{"formula": "monoclinic HfO2", "case": "nitrogen at an interstitial site next to a substitutional niobium impurity at the hafnium site (N_i–Nb_Hf), charge -1, spin 1/2, about C1 symmetry, nucleus: Hf with 7 O at 2.03 to 2.27 Å, 3.95 Å from the atom with the most spin", "xc": "PBEsol on HSE06 geometries", "remark": "this charge is never the stable one", "N↑ − N↓ in the atom's Voronoi cell [electrons]": 0.007}
{"formula": "4H-SiC", "sg": "P63mc", "case": "Mg on Si's site next to Si on C's site, 4H polytype, charge +1, spin 1/2, on the hexagonal site of Si and the quasi-cubic site of C, about Cs symmetry, nucleus: Si with 3 C at 1.86 to 1.89 Å and 1 Si at 2.47 Å, 2.47 Å from the atom with the most spin, mean of 2 alike", "xc": "PBEsol on HSE06 geometries", "remark": "this charge is never the stable one", "N↑ − N↓ in the atom's Voronoi cell [electrons]": 0.142}
{"formula": "ZrHfO4", "sg": "Pc, no. 7", "case": "substitutional tungsten impurity at the hafnium site next to a substitutional silicon impurity at the hafnium site (W_Hf–Si_Hf), polar orthorhombic phase, Hf and Zr in alternate (001) planes, charge -1, spin 3/2, about C1 symmetry, nucleus: Zr with 7 O at 2.06 to 2.30 Å, 3.34 Å from the atom with the most spin", "xc": "DD-PBE0 on HSE06 geometries", "N↑ − N↓ in the atom's Voronoi cell [electrons]": 0.014}
{"formula": "rutile SnO2", "case": "substitutional platinum impurity at the tin site (Pt_Sn), charge +1, spin 1/2, about D2h symmetry, nucleus: Sn with 6 O at 2.06 to 2.07 Å, 4.77 Å from the atom with the most spin, mean of 4 alike", "xc": "PBEsol on HSE06 geometries", "N↑ − N↓ in the atom's Voronoi cell [electrons]": 0.000}
{"formula": "bixbyite In2O3", "case": "fluorine at an interstitial site next to a substitutional hafnium impurity at the indium site (F_i–Hf_In), charge +1, spin 1/2, on the In site with 6 O at a mean 2.19 Å, about C1 symmetry, nucleus: In with 6 O at 2.11 to 2.34 Å, 2.34 Å from the atom with the most spin", "xc": "PBEsol on HSE06 geometries", "remark": "a lower, rearranged state exists", "N↑ − N↓ in the atom's Voronoi cell [electrons]": -0.003}
{"formula": "diamond-cubic Ge", "sg": "Fd-3m, no. 227", "case": "substitutional niobium (Nb_Ge), at the measured lattice, charge -1, spin 1, about Td symmetry, nucleus: Ge with 3 Ge at 2.44 Å and 1 Nb at 2.53 Å, 2.53 Å from the atom with the most spin, mean of 4 alike", "xc": "HSE06", "N↑ − N↓ in the atom's Voronoi cell [electrons]": 0.031, "l = 0 projected spin population in the atom's PAW sphere [electrons]": -0.010, "p-orbital spin population in the atom's PAW sphere [electrons]": -0.022, "d-projected spin magnetization within the atom's PAW sphere [electrons]": 0.013}
{"formula": "sinoite (Si2N2O)", "case": "oxygen-on-nitrogen antisite next to a substitutional aluminum impurity at the silicon site (O_N–Al_Si), charge -1, spin 1/2, about C1 symmetry, nucleus: Al with 2 O at 1.71 to 1.74 Å and 2 N at 1.83 to 1.84 Å, part of the defect, 3.65 Å from the atom with the most spin", "xc": "PBEsol on HSE06 geometries", "remark": "this charge is never the stable one", "N↑ − N↓ in the atom's Voronoi cell [electrons]": 0.000}
{"formula": "diamond cubic Si", "sg": "Fd-3m", "case": "interstitial Cu, charge 0, spin 1/2, about Td symmetry, nucleus: Si with 4 Si at 2.36 to 2.39 Å and 1 Cu at 2.71 Å, 2.71 Å from the atom with the most spin, mean of 6 alike", "xc": "DD-PBE0 on HSE06 geometries", "remark": "probably depends on the cell's size", "N↑ − N↓ in the atom's Voronoi cell [electrons]": 0.011}
{"formula": "ZB InP", "case": "phosphorus vacancy defect next to a substitutional tin impurity at the indium site (v_P–Sn_In), charge +1, spin 1/2, about Cs symmetry, nucleus: In with 4 P at 2.55 to 2.57 Å, 7.27 Å from the atom with the most spin, mean of 2 alike", "xc": "PBEsol on HSE06 geometries", "remark": "this charge is never the stable one", "N↑ − N↓ in the atom's Voronoi cell [electrons]": 0.012}
{"formula": "α-quartz SiO2", "sg": "P3221", "case": "Hf on Si's site next to S on O's site, charge +1, spin 1/2, about C1 symmetry, nucleus: Hf with 5 O at 1.89 to 2.54 Å and 1 S at 2.74 Å, part of the defect, 2.74 Å from the atom with the most spin", "xc": "r²SCAN on HSE06 geometries", "N↑ − N↓ in the atom's Voronoi cell [electrons]": -0.011}
{"formula": "wurtzite AlN", "sg": "P63mc", "case": "Si on Al's site next to a vacancy of N, charge -3, spin 1/2, about Cs symmetry, nucleus: Al with 4 N at 1.83 to 2.03 Å, 2.77 Å from the atom with the most spin", "xc": "r²SCAN on HSE06 geometries", "N↑ − N↓ in the atom's Voronoi cell [electrons]": -0.005}
{"formula": "wurtzite GaN", "case": "substitutional indium impurity at the gallium site next to a substitutional beryllium impurity at the gallium site (In_Ga–Be_Ga), charge 0, spin 1/2, about C1 symmetry, nucleus: In with 4 N at 2.10 to 2.12 Å, part of the defect, 3.82 Å from the atom with the most spin", "xc": "DD-PBE0 on HSE06 geometries", "N↑ − N↓ in the atom's Voronoi cell [electrons]": 0.000}
{"formula": "monoclinic ZrO2", "sg": "P21/c", "case": "Pd on Zr's site, charge -3, spin 1/2, about C1 symmetry, nucleus: Zr with 7 O at 1.96 to 2.31 Å, 3.69 Å from the atom with the most spin", "xc": "PBEsol on HSE06 geometries", "N↑ − N↓ in the atom's Voronoi cell [electrons]": 0.015}
{"formula": "zinc-blende GaP", "sg": "F-43m, no. 216", "case": "substitutional platinum impurity at the gallium site (Pt_Ga), charge +1, spin 1, about Cs symmetry, nucleus: P with 4 Ga at 2.36 Å, 5.95 Å from the atom with the most spin, mean of 2 alike", "xc": "HSE06", "remark": "the ground state is unsure", "N↑ − N↓ in the atom's Voronoi cell [electrons]": 0.027, "l = 0 projected spin population in the atom's PAW sphere [electrons]": 0.002, "p-orbital spin population in the atom's PAW sphere [electrons]": 0.015}
{"formula": "zircon-type HfSiO4", "case": "substitutional phosphorus impurity at the silicon site next to a substitutional nitrogen impurity at the oxygen site (P_Si–N_O), charge +1, spin 1/2, about Cs symmetry, nucleus: Si with 4 O at 1.62 to 1.63 Å, 4.05 Å from the atom with the most spin", "xc": "DD-PBE0 on HSE06 geometries", "N↑ − N↓ in the atom's Voronoi cell [electrons]": 0.000}
{"formula": "zinc-blende GaAs", "case": "substitutional silicon impurity at the gallium site next to a substitutional oxygen impurity at the arsenic site (Si_Ga–O_As), charge +1, spin 1/2, about C1 symmetry, nucleus: Ga with 3 As at 2.40 to 2.42 Å, 4.14 Å from the atom with the most spin", "xc": "HSE06", "remark": "this charge is never the stable one", "N↑ − N↓ in the atom's Voronoi cell [electrons]": 0.075, "l = 0 projected spin population in the atom's PAW sphere [electrons]": 0.003, "p-orbital spin population in the atom's PAW sphere [electrons]": 0.037, "d-projected spin magnetization within the atom's PAW sphere [electrons]": 0.001}
{"formula": "ZrSiO4", "sg": "I41/amd", "case": "La on Zr's site next to interstitial H, charge +2, spin 1, about C1 symmetry, nucleus: Si with 4 O at 1.60 to 1.64 Å, 1.64 Å from the atom with the most spin", "xc": "DD-PBE0 on HSE06 geometries", "remark": "the defect's images may have set the spin's place", "N↑ − N↓ in the atom's Voronoi cell [electrons]": -0.015}
{"formula": "hexagonal La2O3", "sg": "P-3m1", "case": "vanadium (V, which isn't a vacancy) on La's site, charge 0, spin 1, about C3v symmetry, nucleus: La with 7 O at 2.34 to 2.73 Å, 3.39 Å from the atom with the most spin, mean of 3 alike", "xc": "DD-PBE0 on HSE06 geometries", "N↑ − N↓ in the atom's Voronoi cell [electrons]": 0.002}
{"formula": "InGaZnO4", "sg": "P2/m", "case": "interstitial N, Ga and Zn ordered in rows, charge 0, spin 1/2, about Cs symmetry, nucleus: O with 1 N at 1.34 Å and 2 In at 2.15 Å, 1.34 Å from the atom with the most spin", "xc": "r²SCAN on HSE06 geometries", "N↑ − N↓ in the atom's Voronoi cell [electrons]": 0.186}
{"formula": "rutile (TiO2)", "case": "substitutional rhodium impurity at the titanium site (Rh_Ti), charge +2, spin 3/2, about C2 symmetry, nucleus: O with 3 Ti at 1.94 to 1.99 Å, 3.44 Å from the atom with the most spin, mean of 2 alike", "xc": "r²SCAN on HSE06 geometries", "remark": "the ground state is unsure", "N↑ − N↓ in the atom's Voronoi cell [electrons]": 0.042}
{"formula": "cubic Y2O3", "sg": "Ia-3, no. 206", "case": "yttrium vacancy defect next to a substitutional nitrogen impurity at the oxygen site (v_Y–N_O), charge +1, spin 1/2, on the Y site with 6 O at a mean 2.28 Å, about C1 symmetry, nucleus: Y with 6 O at 2.21 to 2.43 Å and 1 N at 2.87 Å, 2.87 Å from the atom with the most spin", "xc": "PBEsol on HSE06 geometries", "N↑ − N↓ in the atom's Voronoi cell [electrons]": 0.013}
{"formula": "zinc-blende SiGe", "case": "substitutional zinc impurity at the silicon site (Zn_Si), an ordered alloy, charge 0, spin 1, about C3v symmetry, nucleus: Si with 4 Ge at 2.40 Å, 6.04 Å from the atom with the most spin, mean of 6 alike", "xc": "PBEsol on HSE06 geometries", "remark": "probably depends on the cell's size", "N↑ − N↓ in the atom's Voronoi cell [electrons]": 0.014}
{"formula": "beta-Si3N4", "case": "substitutional vanadium impurity at the silicon site, charge 0, spin 1/2, about Cs symmetry, nucleus: Si with 4 N at 1.71 to 1.74 Å, 2.96 Å from the atom with the most spin, mean of 2 alike", "xc": "r²SCAN on HSE06 geometries", "N↑ − N↓ in the atom's Voronoi cell [electrons]": 0.007}
{"formula": "tetragonal TiSrO3", "sg": "I4/mcm, no. 140", "case": "substitutional gold impurity at the titanium site (Au_Ti), charge 0, spin 1/2, about C1 symmetry, nucleus: Ti with 6 O at 1.83 to 2.02 Å, 3.95 Å from the atom with the most spin", "xc": "PBEsol on HSE06 geometries", "remark": "this charge is never the stable one; some of the distortion may be the host's own", "N↑ − N↓ in the atom's Voronoi cell [electrons]": 0.035}
{"formula": "C", "sg": "Fd-3m, no. 227", "case": "substitutional nitrogen next to substitutional aluminum (N_C–Al_C), charge -1, spin 1/2, about Cs symmetry, nucleus: C with 4 C at 1.53 to 1.54 Å, 3.73 Å from the atom with the most spin, mean of 2 alike", "xc": "r²SCAN on HSE06 geometries", "N↑ − N↓ in the atom's Voronoi cell [electrons]": 0.011}